| compound | system | theory | remark | result |
|---|---|---|---|---|
| Pca2_1 ZrO2 (100) slab in vacuum (6 cation layers) | polarization axis c, 1×2 in-plane supercell, no surface passivation, 2 Zr replaced by Ga plus 1 O vacancy per 51 Å², substitution in the cation layer nearest the surface | PBEsol on r2SCAN+rVV10 geometries | not checked against measurements; the doped film is only metastable | doping energy per Ga atom, β-Ga2O3 source and m-ZrO2 sink -0.176 eV per Ga; ΔE_vac(doped) − ΔE_vac(undoped) with ΔE_vac taken as dopant-side face minus far face 0.35 eV |
| a free-standing (001) film of 6 cation layers cut from polar orthorhombic (Pca21) Hf0.5Zr0.5O2 | polar axis c, Hf and Zr in alternate planes, 1×2 cell, with 2 × (OH⁻ added on the positive face and H⁺ added on the negative face), doped with 2 Ga for Hf and 1 O vacancy per 53 Å² cell, dopants in the outermost cation layer at the polarization's negative face | PBEsol on r2SCAN+rVV10 geometries | not checked against measurements; includes a lasting rearrangement of the host | doping energy per Ga atom, β-Ga2O3 source and m-HfO2 sink -0.131 eV per Ga |